First-principles data

HSE06 on r2SCAN geometries gives an O atom (bonded to 1 In and 2 Ga; 3.52 Å from the defect) at interstitial H (charge +1; as a hydroxyl; nearest metals Ga at 2.3 Å, In at 2.5 Å, In at 2.8 Å, In at 3.1 Å and Zn at 3.2 Å) in amorphous InGaZnO4 (cooled at 3 K/ps) (remark: such values missed their lab check; a learned potential made the glass) a ¹⁷O quadrupole coupling constant (C_Q) of 5.19 MHz.